Simulation summary

With r2SCAN, we obtain for Zr3Pt in Pm-3n an elastic constant (C11) of 221 GPa, an elastic constant (C12) of 95.6 GPa and an elastic constant (C44) of 17.7 GPa.

With r2SCAN, we obtain for orthorhombic Al2PdY in Cmcm, no. 63 an elastic constant (C44) of 60.5 GPa, an elastic constant (C55) of 92.5 GPa and an elastic constant (C66) of 45.0 GPa.

Calculations on monoclinic Zn2Pd4Zr3 in C2/m, no. 12 with r2SCAN (remark: elastically unstable) yield an elastic constant (C11) of 200 GPa, an elastic constant (C12) of 122 GPa, an elastic constant (C13) of 106 GPa, an elastic constant (C22) of 217 GPa, an elastic constant (C23) of 85.7 GPa and an elastic constant (C33) of 194 GPa.

Calculations on triclinic C22H18Cl2N2Pd in P-1, no. 2 with r2SCAN+rVV10 yield an elastic constant (C24) of 1.0 GPa, an elastic constant (C25) of 2.2 GPa, an elastic constant (C26) of 0.4 GPa, an elastic constant (C34) of 7.1 GPa, an elastic constant (C35) of -0.1 GPa and an elastic constant (C36) of 1.6 GPa.

With r2SCAN+U, we obtain for monoclinic MoAlCa2O6 in P2_1/c, no. 14 an elastic constant (C44) of 119 GPa, an elastic constant (C55) of 95.4 GPa, an elastic constant (C66) of 102 GPa, an elastic constant (C15) of 14.5 GPa, an elastic constant (C25) of 0.4 GPa and an elastic constant (C35) of -3.1 GPa.

With r2SCAN, we obtain for cubic LaBa7 in Fm-3m, no. 225 an elastic constant (C11) of 10.5 GPa, an elastic constant (C12) of 8.9 GPa and an elastic constant (C44) of 10.2 GPa.

With r2SCAN, we obtain for triclinic Sm2ZnS2O14Te2 in P-1, no. 2 an elastic constant (C44) of 35.9 GPa, an elastic constant (C55) of 35.4 GPa, an elastic constant (C66) of 22.2 GPa, an elastic constant (C14) of 10.2 GPa, an elastic constant (C15) of -12.1 GPa and an elastic constant (C16) of 17.8 GPa.

With r2SCAN, we obtain for rhombohedral SrTi4As6O24 in R-3, no. 148 an elastic constant (C15) of -0.7 GPa.

Calculations on monoclinic Al7Au4Y3 in C2/m, no. 12 with r2SCAN yield an elastic constant (C46) of -5.4 GPa.

With r2SCAN+U, we obtain for tetragonal RhCrGeO6 in P4_2nm, no. 102 an elastic constant (C11) of 312 GPa, an elastic constant (C12) of 225 GPa, an elastic constant (C13) of 165 GPa, an elastic constant (C33) of 511 GPa, an elastic constant (C44) of 135 GPa and an elastic constant (C66) of 234 GPa.

With r2SCAN, we obtain for cubic MoWV2 in Fm-3m, no. 225 an elastic constant (C11) of 397 GPa, an elastic constant (C12) of 173 GPa and an elastic constant (C44) of 42.5 GPa.

Calculations on tetragonal Cu3NiHf2 in P4mm, no. 99 with r2SCAN yield an elastic constant (C11) of 196 GPa, an elastic constant (C12) of 143 GPa, an elastic constant (C13) of 117 GPa, an elastic constant (C33) of 263 GPa, an elastic constant (C44) of 62.7 GPa and an elastic constant (C66) of 120 GPa.

With r2SCAN+rVV10, we obtain for YAlTe2 in Pm an elastic constant (C44) of 40.6 GPa, an elastic constant (C55) of 42.3 GPa, an elastic constant (C66) of 60.3 GPa, an elastic constant (C15) of -4.0 GPa, an elastic constant (C25) of -1.3 GPa and an elastic constant (C35) of -3.9 GPa.

Calculations on Cu4AuZn5 in P4/mmm with r2SCAN yield an elastic constant (C11) of 145 GPa, an elastic constant (C12) of 133 GPa, an elastic constant (C13) of 127 GPa, an elastic constant (C33) of 157 GPa, an elastic constant (C44) of 83.5 GPa and an elastic constant (C66) of 89.7 GPa.

With r2SCAN, we obtain for monoclinic Ga3ZnMg3 in C2/m, no. 12 an elastic constant (C46) of 5.4 GPa.

Calculations on TaPd in P4/nmm with r2SCAN yield an elastic constant (C11) of 280 GPa, an elastic constant (C12) of 222 GPa, an elastic constant (C13) of 174 GPa, an elastic constant (C33) of 294 GPa, an elastic constant (C44) of 119 GPa and an elastic constant (C66) of 117 GPa.

Calculations on monoclinic WK2O4 in C2/m, no. 12 with r2SCAN yield an elastic constant (C44) of 3.7 GPa, an elastic constant (C55) of 9.3 GPa, an elastic constant (C66) of 5.6 GPa, an elastic constant (C15) of 1.1 GPa, an elastic constant (C25) of 3.1 GPa and an elastic constant (C35) of 2.7 GPa.

Calculations on monoclinic C4H12F10N2Th2 in P2_1/c, no. 14 with r2SCAN+rVV10 yield an elastic constant (C11) of 85.9 GPa, an elastic constant (C12) of 33.7 GPa, an elastic constant (C13) of 39.8 GPa, an elastic constant (C22) of 84.4 GPa, an elastic constant (C23) of 40.3 GPa and an elastic constant (C33) of 101 GPa.

Calculations on monoclinic SnCrMgLaO6 in Pc, no. 7 with r2SCAN+U yield an elastic constant (C46) of 1.3 GPa.

With r2SCAN, we obtain for CaFe2B6 in Immm an elastic constant (C44) of 185 GPa, an elastic constant (C55) of 182 GPa and an elastic constant (C66) of 175 GPa.

With r2SCAN+rVV10, we obtain for triclinic C10H22O4SeSn2 in P-1, no. 2 an elastic constant (C44) of 5.1 GPa, an elastic constant (C55) of 7.2 GPa, an elastic constant (C66) of 7.9 GPa, an elastic constant (C14) of -1.8 GPa, an elastic constant (C15) of -0.9 GPa and an elastic constant (C16) of 3.5 GPa.

With r2SCAN, we obtain for orthorhombic Al8CuIr2 in Immm, no. 71 an elastic constant (C11) of 267 GPa, an elastic constant (C12) of 75.7 GPa, an elastic constant (C13) of 132 GPa, an elastic constant (C22) of 194 GPa, an elastic constant (C23) of 93.1 GPa and an elastic constant (C33) of 244 GPa.

With r2SCAN+rVV10, we obtain for triclinic Sb4O2S3 in P-1, no. 2 an elastic constant (C24) of -5.4 GPa, an elastic constant (C25) of 4.0 GPa, an elastic constant (C26) of -0.1 GPa, an elastic constant (C34) of 2.2 GPa, an elastic constant (C35) of 0.6 GPa and an elastic constant (C36) of 1.0 GPa.

With r2SCAN, we obtain for Mn3Ni3As2P in P-62m an elastic constant (C11) of 221 GPa, an elastic constant (C12) of 84.4 GPa, an elastic constant (C13) of 72.5 GPa, an elastic constant (C33) of 195 GPa and an elastic constant (C44) of 51.3 GPa.